{"compound": "O₈SiSn₃", "space_group": "No. 12", "system": "+0.5% (001) biaxial strain", "method": "GGA-PBEsol", "volume [Å³ per atom]": 11.0}
{"compound": "MoSSe", "space_group": "No. 156", "method": "GFN1-xTB (tight binding)", "remark": "doubtful: it relaxed to a cell whose proportions differ from the given one's by over 8%", "volume [Å³ per atom]": 19.0}